Simulation summary

BaTi2O5 in C2/m, electrons by r2SCAN + spin-orbit coupling -> Seebeck coefficient at 600 K and a carrier concentration of 1e+18 cm⁻³ -597 μV K⁻¹, Seebeck coefficient at 600 K and a carrier concentration of 1e+19 cm⁻³ -399 μV K⁻¹, Seebeck coefficient at 600 K and a carrier concentration of 1e+20 cm⁻³ -210 μV K⁻¹, Seebeck coefficient at 600 K and a carrier concentration of 1e+21 cm⁻³ -70 μV K⁻¹
Sr6Te3SeS2 in C2/m, #12, n-type conduction by r2SCAN + spin-orbit coupling -> Seebeck coefficient at 600 K and a carrier concentration of 1e+18 cm⁻³ -579 μV K⁻¹, Seebeck coefficient at 600 K and a carrier concentration of 1e+19 cm⁻³ -382 μV K⁻¹, Seebeck coefficient at 600 K and a carrier concentration of 1e+20 cm⁻³ -193 μV K⁻¹, Seebeck coefficient at 600 K and a carrier concentration of 1e+21 cm⁻³ -54 μV K⁻¹
C6H10CdCl4N2 in P21/c, holes by HSE06 + spin-orbit coupling -> Seebeck coefficient at 600 K and a carrier concentration of 1e+18 cm⁻³ 654 μV K⁻¹, Seebeck coefficient at 600 K and a carrier concentration of 1e+19 cm⁻³ 457 μV K⁻¹, Seebeck coefficient at 600 K and a carrier concentration of 1e+20 cm⁻³ 266 μV K⁻¹, Seebeck coefficient at 600 K and a carrier concentration of 1e+21 cm⁻³ 108 μV K⁻¹
Sn2OF2 in C2/m, electrons by r2SCAN + spin-orbit coupling -> Seebeck coefficient at 600 K and a carrier concentration of 1e+18 cm⁻³ -608 μV K⁻¹, Seebeck coefficient at 600 K and a carrier concentration of 1e+19 cm⁻³ -412 μV K⁻¹, Seebeck coefficient at 600 K and a carrier concentration of 1e+20 cm⁻³ -232 μV K⁻¹, Seebeck coefficient at 600 K and a carrier concentration of 1e+21 cm⁻³ -102 μV K⁻¹